First-principles data

SnInAu in F-43m, Hg_In, 1 in 8; HSE06; substitution energy 0.26 eV
rutile HfO2; r²SCAN (remark: doubtful: two programs disagree under PBEsol); elastic constant C33 488.2 GPa; Poisson's ratio (Hill average) 0.294 [measured: HfO2 (phase not stated): Poisson's ratio 0.25 (bulk value)]
ZnCdMg4O6 in C2/m, Zn_Mg^{0} (site 1 of 2), 24-atom cell; r2SCAN+D3(BJ); theoretical widest gap near the Fermi level 2.768 eV; theoretical gap between filled and empty levels 2.768 eV
VInO3 in R3c; MACE-MPA-0 (machine-learned potential); transverse speed of sound in a polycrystal 3.193 km/s; elastic Debye temperature 470.0 K
InZr2N in P21/m, P_N, 1 in 8; r²SCAN; density of states within about 0.4 eV of the Fermi level 0.512 states/eV per atom
Hg3Cd5Te8 in P-4, V_Cd^{0} (site 2 of 4), 32-atom cell, from the pure elements; LDA (remark: doubtful: it includes the strain energy of another functional's geometry); formation energy 2.50 eV
TcRb2Br2I4 in C2/m; PBEsol; density of states within about 0.2 eV of the Fermi level 1.209 states/eV per atom
Y6BSe3S2 in C2/m; MACE-MPA-0 (machine-learned potential); volume 22.5 Å³ per atom
AgPd2W in P4/mmm, V_Ag^{0}, 32-atom cell, from the pure elements; HSE06 (remark: doubtful: it includes the strain energy of another functional's geometry); formation energy 1.20 eV
Ti2Zr3N5 in I4/mmm; PBEsol; density of states within about 0.4 eV of the Fermi level 0.400 states/eV per atom
Nb2Sr3O7 in I4/mmm, Ta_Nb, 1 in 4; PBEsol+DMFT; largest lasting moment of a d shell in the paramagnet 0.355 μB; largest instantaneous moment of a d shell 1.560 μB
GaInCdO4 in Cm, N_O (next to 2 Cd, 1 Ga and 1 In), 1 in 16; r²SCAN; substitution energy 4.60 eV
C54-TiSi2; r2SCAN+D3(BJ); density of states within about 0.4 eV of the Fermi level 0.347 states/eV per atom
PdTeI in P42/mmc, Se_Te, 1 in 8; PBEsol; substitution energy 0.13 eV
CrIr3 in P63/mmc, neutral Cr vacancy, 24-atom cell; r²SCAN; mean outward shift of the defect site's first shell of neighbours -0.016 Å; largest shift of a host atom 0.029 Å
CuGeNO in Pmc21, (010) slab, 6.7 Å film; HSE06; electron affinity 3.95 eV
TaSnO3 in C2, Ga_Sn (site 2 of 2), 1 in 6; r2SCAN+D3(BJ)-ATM (remark: doubtful: the moment doesn't fit the electron count, so bands are partly filled on this k-mesh); theoretical gap between filled and empty levels 0.000 eV
Sn2NiCu2Au in C2/m; r2SCAN+rVV10; density of states within about 0.4 eV of the Fermi level 0.332 states/eV per atom
GaInAgLa in F-43m; MACE-MPA-0 (machine-learned potential); volume 23.4 Å³ per atom
Ti3VFe4 in P4/mmm; MACE-MPA-0 (machine-learned potential); formation energy -0.33 eV per atom
PdV, (001)-oriented film, about 12 Å thick; HSE06; theoretical band gap 0.00 eV
K2CuP in Cmcm, neutral Cu vacancy, 32-atom cell, from the pure elements; r2SCAN+D3(BJ); formation energy 1.36 eV
IrFeTiHf in F-43m, (110) slab, 8.8 Å film; PBEsol; mean distance to the nearest neighbour 2.555 Å; distance between the film's outermost nuclei 6.871 Å; shortest distance between two atoms 2.380 Å
Ga5InN6 in C2; HSE06; lattice constant a 10.22 Å; lattice constant b 4.580 Å; lattice constant c 6.473 Å; density 6.320 g/cm³; mean distance to the nearest neighbour 1.961 Å; β of the conventional cell 108.3 °
InGaAl2N4 in P3m1, C substituting for N (site 7 of 8), 1 in 24; HSE06 (remark: doubtful: the run may have ended in a false, metastable or unconverged electronic or spin state); theoretical widest gap near the Fermi level 1.251 eV; net spin moment of the cell 0.000 μB; largest spin moment on one atom 0.000 μB
Tl2CuNiF6 in P4/mmm, neutral F vacancy (next to 1 Cu and 1 Ni), 30-atom cell; PBEsol (remark: not the ground state); density of states within about 0.4 eV of the Fermi level 0.238 states/eV per atom; spin polarisation near the Fermi level 1.23 %; net spin moment of the cell 4.5 μB; largest spin moment on one atom 1.611 μB
perovskite GaYO3, Sc_Y, 1 in 8; PET-OMat-S (machine-learned potential); substitution energy 0.66 eV
HfSn2SiO6 in R3, freestanding sheet, 1 layer; rMS-RPBEl; electron affinity 1.48 eV
FeMn2Hf3 in P4/mmm; PBEsol+DMFT; theoretical band gap 0.00 eV
InAg2Au in P-3m1, (11-20) slab, 9.1 Å film; r²SCAN; mean distance to the nearest neighbour 2.811 Å; distance between the film's outermost nuclei 8.411 Å; shortest distance between two atoms 2.753 Å
Li2SeI6 in R-3, freestanding sheet, 1 layer; HISS+SOC; theoretical band gap 2.54 eV
AuNiTi2 in P4mm, (110) slab, 6.7 Å film; r²SCAN; work function 4.37 eV